First-principles data

Calculations on Hf2ZrS6 (C2/m) (at 300 K) with r2SCAN+rVV10 yield a frequency at which the normalised accumulated lattice thermal conductivity reaches 50% of 33 1/cm and a frequency at which the normalised accumulated lattice thermal conductivity reaches 90% of 117 1/cm. With r2SCAN+U, we obtain for monoclinic Ni2VO3(PO4) (Cm) (at 600 K) a frequency at which the normalised accumulated lattice thermal conductivity reaches 50% of 75 1/cm and a frequency at which the normalised accumulated lattice thermal conductivity reaches 90% of 281 1/cm. With r2SCAN+rVV10, we obtain for tetragonal Cd4BeSe5 (I-4) (at 300 K) a frequency at which the normalised accumulated lattice thermal conductivity reaches 50% of 23 1/cm and a frequency at which the normalised accumulated lattice thermal conductivity reaches 90% of 51 1/cm. Calculations on rhombohedral MgNiCo3O8 (R-3m) (at 300 K) with r2SCAN+U yield a frequency at which the normalised accumulated lattice thermal conductivity reaches 50% of 93 1/cm and a frequency at which the normalised accumulated lattice thermal conductivity reaches 90% of 240 1/cm.